DFT results

DFT-PBEsol run on Al2 N3 Sc1 (P63mc) finished: calculated E_g = 3.18 eV
DFT (LDA) run on Al4PAs3 (Cc) (remark: doubtful: it includes the strain energy of another functional's geometry) finished: formation enthalpy = -0.49 eV atom⁻¹
DFT-PBEsol run on Cs6 Se6 Sn1 Zn1 (Cm) finished: formation enthalpy = -1.03 eV atom⁻¹
DFT-r2SCAN run on Al2 Au2 Th1 (P4/nmm) finished: volume = 20.1 Å3/atom
DFT-PBE run on As2 Mg4 O9 (P-3), external pressure of 8 GPa finished: dilatation ΔV/V = -4.837 %
HSE06@PBE run on rock-salt AlN, biaxial ε_∥ = -2%, (111) plane finished: calculated E_g = 6.08 eV; vs experimental value: unstrained AlN (P63mc): band gap 6.0 eV (direct)
PBE0 run on As1 B2 Ga2 N3 (Pmm2) finished: calculated minimum direct band gap = 2.497 eV
optB88-vdW run on Hf1 Mo1 Se3 Te1 (P3m1) finished: volume = 24.7 Å3/atom
r²SCAN+D3(BJ) run on AlB3N4 (P-6m2), at 6 GPa finished: volume = 9.4 Å3/atom
DFT-PBE run on RuPtGeSi (P21) finished: calculated E_g = 0.00 eV
PET-OMat-S (machine-learned potential) run on Co1 Mo1 Ni1 Si6 (Imm2) finished: formation enthalpy = -0.24 eV atom⁻¹
DFT-PBEsol run on S5 Se3 Sn4, freestanding sheet, isotropic in-plane strain of +4.8% (remark: doubtful) finished: electron affinity (EA) = 5.40 eV